Computed values

HSE06 ΔSCF on r²SCAN+rVV10 geometries run on bare (0001) β-Si3N4, surface Si atom (bonded to H and 3 N; 0.2 Å below the adsorbate-free surface's top heavy atom; Si-N 1.74 to 1.77 Å; one of 2 alike) beside reacted trisilylamine (split into H6NSi3 (on N and Si) and 3 × H (on Si)), 0.67 nm⁻² coverage (remark: its lab check passed, but had no case like this; the surface is metastable, as it has a lower form; other products may be lower) finished: Si 2p3/2 binding energy (referenced to the vacuum level of the adsorbate-free surface, calibrated to one measured line) = 106.97 eV, silicon 2p3/2 core-electron binding energy shift (ΔCEBE) from the same level in the substrate = 0.16 eV
HISS run on H_i defect in amorphous In-Sn oxide, cation ratio In:Sn = 5:1, 155-atom model no. 6, EF = E_CBM, chemical potential from ½H2 (remark: a learned potential made the glass; not checked against measurements) finished: lowest defect formation energy over all sites, charge state +1 = -1.50 eV, defect formation energy at the lowest-energy site (q = -1, only the hydride counted for q = -1) = 0.86 eV
DD-PBE0 on HSE06 geometries run on hexagonal La2O3 (P-3m1, no. 164), complex formed by nitrogen on the oxygen site and nitrogen on the oxygen site, charge +2, spin 1, on the O site with 6 La at a mean 2.73 Å and the O site with 4 La at a mean 2.39 Å, about Cs symmetry (remark: such values missed their lab check; not corrected for spin contamination; values under 150 MHz may be the supercell's) finished: spin-spin contribution to the zero-field splitting D = 19336 MHz, magnitude of the spin-spin contribution to the fine-structure parameter E = 95 MHz
DFT-HSE06 run on 4H-SiC (P63mc), interstitial Ru, 4H polytype, charge -1, spin 1/2, about C1 symmetry, nucleus: Si with 4 C at 1.76 to 1.90 Å, 3.81 Å from the atom with the most spin (remark: the isotropic part lacks core polarization) finished: A_iso(²⁹Si) = -32.5 MHz, axial spin-dipolar term b of the ²⁹Si A-tensor (A∥ = a_iso + 2b) = -1.99 MHz
DFT-r2SCAN run on amorphous In-Zn oxide (In:Zn = 1:3), O atom (bonded to 1 In and 3 Zn; 2.90 Å from the defect) at an O vacancy (charge +2; the missing O was bonded to 1 In and 3 Zn; nearest metals Zn at 2.1 Å, Zn at 2.1 Å, In at 2.5 Å, Zn at 2.8 Å and In at 3.3 Å) (remark: not checked against measurements; a learned potential made the glass; without the cell's charged background, about 0.2 eV higher per unit of positive charge; with the core hole its sign may differ) finished: O 1s binding energy shift in the initial-state approximation, relative to the O mean in the pristine film = 0.21 eV, change in the atom's initial-state O 1s binding energy on introducing the defect = 0.05 eV
rev-vdW-DF2 run on uncovered (110) surface of SnO2 with the rutile structure, ordered monolayer of the alcohol C12H26O (R-OH → RO* + H*, R = dodecyl, H* on a surface anion), coverage 4.66 molecules nm⁻², 2 per surface cell (remark: this kind of calculation missed its lab check; sensitive to the slab's thickness; such tilts were far too large; protons moved, so the layer isn't quite the equation's product) finished: average inclination of the tails to the substrate normal = 37.5 deg
DFT-r2SCAN run on amorphous indium gallium zinc oxide with an atomic ratio of In:Ga:Zn = 2:1:2, O atom (bonded to 2 In, 1 Ga and 1 Zn; 3.25 Å from the defect) at an O vacancy holding two H (charge +2; as one H on metal and a hydroxyl; the missing O was bonded to 3 In and 1 Zn; nearest metals Zn at 1.9 Å, In at 2.1 Å, In at 2.2 Å, Ga at 3.7 Å and In at 3.8 Å) (remark: not checked against measurements; a learned potential made the glass; without the cell's charged background, about 0.2 eV higher per unit of positive charge; with the core hole its sign may differ) finished: O 1s binding energy shift in the initial-state approximation, relative to the O mean in the pristine film = 0.28 eV, change in the atom's initial-state O 1s binding energy on introducing the defect = 0.76 eV
HSE06 on r²SCAN geometries run on amorphous indium gallium zinc oxide with an atomic ratio of In:Ga:Zn = 4:2:3, Zn atom (bonded to 4 O; 4.00 Å from the defect) at an O vacancy with one H 3.5 Å away (charge -1; as H on metal; the missing O was bonded to 3 In and 1 Zn; the metals nearest to the vacant site are In at 1.9 Å, In at 2.2 Å, In at 2.2 Å, In at 2.4 Å and Zn at 2.9 Å) (remark: such values missed their lab check; a learned potential made the glass; it may ionize in a larger cell; metals trap two of the electrons, and in HSE06 such forms are almost never as stable as charge +1; the sign means little, as η is near 1) finished: zinc-67 quadrupolar coupling C_Q = -18.7 MHz
PBEsol on r²SCAN geometries run on cubic RuSi (Pm-3m, no. 221), Be impurity, Δμi ≤ 0 and vacancy E_f ≥ 0 as the only bounds on the rich limits, no limits from other compounds (remark: the same calculation in r2SCAN missed its lab check; this route is in doubt) finished: equilibrium activation energy Q for diffusion via Ru vacancies in the Ru-rich limit, measured from its lowest-energy site = 8.12 eV, Q (V_Ru mechanism, equilibrium, Si-rich, from the most stable site) = 5.36 eV
r²SCAN+rVV10 run on rearranged form of bare monoclinic ZrO2(001), after replacing 0.9 O per nm² by S, reaction O(surface) + 1/2 S2(g) → S(surface) + 1/2 O2(g), surface unit cell of 1.07 nm² (remark: not checked against measurements) finished: average reaction energy from zero to this coverage = 1.30 eV
DD-RSH-CAM run on tetragonal ordered Ga0.5Al0.5Sb (P-4m2, no. 115), phosphorus on the aluminum site, chemically ordered alloy finished: PL FWHM (300 K, hole capture, initial charge 0) = 0.17 eV
transition-state theory with Eckart tunneling on r²SCAN-D4//ωB97X-D3(BJ) run on gas-phase proton-transfer reaction AlH(CH3)(OH) + H2O → AlH(OH)2 + CH4 (remark: the same calculation in ωB97M-V missed its lab check on rates; overstated, as the saddle lies below the reactants) finished: log₁₀ of the second-order rate constant (cm³ molecule⁻¹ s⁻¹) in the infinite-pressure limit at 100 °C = -10.4, log₁₀ of the second-order rate constant (cm³ molecule⁻¹ s⁻¹) in the infinite-pressure limit at 200 °C = -11.0, log₁₀ of the second-order rate constant (cm³ molecule⁻¹ s⁻¹) in the infinite-pressure limit at 300 °C = -11.3, log₁₀ of the second-order rate constant (cm³ molecule⁻¹ s⁻¹) in the infinite-pressure limit at 400 °C = -11.5